ferroelectric Pca2_1 Hf0.5Zr0.5O2(111) film sandwiched between Ru(0001) electrodes under short-circuit conditions, 6 cation planes thick, ordered alloy, hcp Ru strained to fit the film, abrupt single-domain model, polarization counted from cubic fluorite, with Zn in place of all the outermost cations and 1 O removed for each outermost cation at its top interface, polarized toward the top interface, at the interface that the polarization points away from by r2SCAN+rVV10 (remark: not checked against measurements) → surface density of contacts between the film's Zr and the electrode's Ru 15.5 per nm², smallest interatomic separation between film-side Zr and electrode-side Ru 3.00 Å, ⟨d⟩ of Zr(film)–Ru(electrode) contacts 3.40 Å
polar Pca2_1 Hf0.5Zr0.5O2(001) slab between two RuAl(110) electrodes held at the same potential, 8 cation planes thick, ordered alloy, CsCl-type RuAl strained to fit the film, abrupt single-domain model, polarization counted from cubic fluorite, with 1/2 O removed for each outermost cation at its top interface, polarized toward the top interface, at the interface that the polarization points toward by r2SCAN+rVV10 (remark: not checked against measurements; the film reconstructed here) → surface density of contacts between the film's Zr and the electrode's Ru 8.8 per nm², smallest interatomic separation between film-side Zr and electrode-side Ru 2.56 Å, ⟨d⟩ of Zr(film)–Ru(electrode) contacts 3.02 Å, surface density of contacts between the film's Hf and the electrode's Ru 7.6 per nm², smallest interatomic separation between film-side Hf and electrode-side Ru 2.72 Å, ⟨d⟩ of Hf(film)–Ru(electrode) contacts 2.99 Å